First-principles data

compound  system  method  remark  net magnetic moment (spin only) in charge state +2 [μ_B]  shortest bond distance from the Si atom, to a neighboring Si, charge state +2 [Å]  net atomic charge on the Si atom from IAO population analysis, charge state +2 [e]
Si_C near the SiO2/4H-SiC polar-face interfaces (model 3)  in 4H-SiC, 6.4 Å from Si-face SiO2/4H-SiC(0001) interface 1, site coordinated by 4 Si  DFT-HSE06  one site in one model  0.00  2.175  -0.01